BiGaSe3 [P21/m], (001) facet, thickness t = 20.0 Å
functional: LDA
theoretical band gap: 0.4 eV

AgAuGa2Se4 [I-4], Ga-site Si (site 1 of 2), 1 of 10 replaced
functional: LDA
remark: doubtful: it includes the strain energy of another functional's geometry
substitutional energy: 1.7 eV

Zr2Ni3Sn2 [R3m]
functional: mTASK
density of states N(E) averaged over approximately EF ± 0.4 eV: 0.422 states/eV per atom

PuAl3 [R-3m], Al-site In (site 1 of 2), 11.1% In-doped
functional: PBEsol
remark: not the ground state
unit cell dimension a: 6.112 angstrom
unit-cell edge length c: 21.45 angstrom
avg. dopant–NN distance (12 neighbors): 3.026 angstrom
change in cell volume per atom: 3.360 %

EuGa [C2/m], (001) facet, thickness t = 10.5 Å
functional: HSE06
remark: doubtful: it includes the strain energy of another functional's geometry
surface energy γ: 0.5 J/m^2

Mn2Fe5Co [R3m], Fe-site Ni (site 5 of 5), 5% Ni-doped
functional: r2SCAN
remark: doubtful: the cells may be in different spin or electronic states, so their differences needn't come from the stated change
unit cell dimension a: 2.620 angstrom
unit-cell edge length c: 50.40 angstrom
avg. dopant–NN distance (12 neighbors): 2.615 angstrom
change in cell volume per atom: 24.25 %

LaCu2GaGe [P4/nmm]
functional: HISS
theoretical band gap: 0.0 eV

IrRhCoCu [P3m1], Co-site Ni, 1 of 9 replaced
functional: BEEF-vdW
remark: doubtful: it includes the strain energy of another functional's geometry
substitutional energy: 0.1 eV

Cd6HgSe7 [R3m], neutral Cd-site vacancy (site 1 of 6), simulation box of 42 atoms
functional: HSE06
remark: doubtful: the run may have ended in a false, metastable or unconverged electronic or spin state
theoretical largest energy gap near the Fermi level: 0.854 eV
theoretical energy gap between occupied and unoccupied states: 0.000 eV

Nb4Pt [Fmmm]
functional: r2SCAN+SOC
remark: doubtful: it includes the strain energy of another functional's geometry
ΔHf: -0.2 eV atom⁻¹

CoAg3Zn4 [P4/mmm], (110) facet, thickness t = 10.1 Å
functional: PBEsol
electron work function: 4.6 eV

Sc3AsSe2 [C2/m]
functional: r2SCAN
V/N: 20 Å3/atom

PdPtGe [P4/nmm]
functional: r2SCAN
unit cell dimension a: 3.860 angstrom
unit-cell edge length c: 6.396 angstrom
mass density: 13.04 g cm⁻³
mean nearest-neighbour distance: 2.442 angstrom
shortest interatomic contact: 2.391 angstrom

Hf4S7Se [Cm]
functional: r2SCAN+rVV10
V/N: 23 Å3/atom

Hf2AlSi2 [Immm]
functional: HSEsol
density of states N(E) averaged over approximately EF ± 0.4 eV: 0.357 states/eV per atom

La4Y4BiSb3 [I4mm]
functional: r2SCAN
density of states N(E) averaged over approximately EF ± 0.4 eV: 0.901 states/eV per atom
Hill-averaged shear modulus GH: 34.56 GPa
Hill-averaged Young's modulus: 86.63 GPa
mixing energy relative to LaYBi and LaYSb in the P4/nmm structure: 1.109 meV atom⁻¹
Poisson's ratio (Voigt–Reuss–Hill average): 0.253
longitudinal wave velocity of the polycrystalline aggregate: 4.021 km s⁻¹

SrLaCo [Cmcm], (001) facet, thickness t = 7.9 Å
functional: HSE06
density of states N(E) averaged over approximately EF ± 0.2 eV: 0.838 states/eV per atom

Si2CGe [Cm]
functional: HSE12s
density of states N(E) averaged over approximately EF ± 0.4 eV: 0.123 states/eV per atom

SrMgIn3 [I-4m2], (100) surface, 9.3 Å film
functional: SCAN+rVV10
remark: doubtful
density of states N(E) averaged over approximately EF ± 0.2 eV: 0.433 states/eV per atom

ZrNi5B2 [Immm], (100) facet, thickness t = 6.7 Å
functional: HSE06
remark: doubtful: it includes the strain energy of another functional's geometry
surface energy γ: 2.4 J/m^2

V7Ge [I4/mmm], neutral vanadium-site vacancy (site 1 of 3), simulation box of 32 atoms
functional: r2SCAN
average outward displacement of the defect's nearest neighbors: -0.092 angstrom
largest host-atom relaxation distance: 0.099 angstrom

KGeTe3 [P-1]
functional: LDA
conduction-band effective mass: 0.58 mₑ

HfFeRhAl, (110) film, about 9 Å thick
functional: MS-B86bl
density of states N(E) averaged over approximately EF ± 0.2 eV: 0.433 states/eV per atom
spin polarization around the Fermi energy: -25.52 %
maximum atom-resolved spin moment: 2.074 μB

scheelite gadolinium vanadate, (001) facet, thickness t = 11.3 Å
functional: HSE06
magnetic moment: 1.2 μB/atom